Simulation summary

| compound | case | functional | remark | highest-frequency Γ mode without LO–TO splitting [1/cm] |
|---|---|---|---|---|
| hexagonal vanadium diboride | +4.5% shear strain between [0001] and [1-100] | PET-MAD-S 1.6 (machine-learned potential) | without LO-TO splitting | 906 |